Hf2O8TiZr (#65), (010)-plane biaxial strain: -2.4% | GGA-PBEsol | low-frequency dielectric constant 52.0
rutile titanium(IV) oxide | GGA-PBEsol | calculated lowest direct band-gap energy E_dir 1.831 eV; vs observed: smallest direct gap 3.2 eV (rutile)
hexagonal lutetium sesquioxide, (0001)-plane biaxial strain: -0.75% | GGA-PBEsol | energy difference ΔE with respect to the unstrained lattice 1.505 meV atom⁻¹ | mean in-plane stress (negative in compression) -2.349 GPa
GeSn (#186), at a pressure of 4.5 GPa | GGA-PBE | D_calc 5.753 g/cm^3 | ⟨dNN⟩ 2.615 Å | min. NN distance for Sn 2.615 Å
Li2NbO6Ta (#148), under uniaxial strain of +1% in the [11-20] direction, other dimensions fixed | MACE-MPA-0 (machine-learned potential) | energy difference ΔE with respect to the unstrained lattice 0.905 meV atom⁻¹ | uniaxial stress (+ tensile, − compressive) 2.616 GPa
HfMo3N4 (#164) | PET-OMAD-S (machine-learned potential) | E_form -0.81 eV per atom
FeO3Sb (#161), magnetic ordering: ferromagnetic | r²SCAN | electronic density of states near the Fermi level (within about 0.2 eV) 0.366 states/eV per atom | spin polarization near EF -38.87 % | maximum site-projected spin moment 3.896 μ_B
BiO6Pb2Sc (#225), constrained to the ScPb2SbO6 lattice | GGA-PBEsol | calculated energy gap 2.37 eV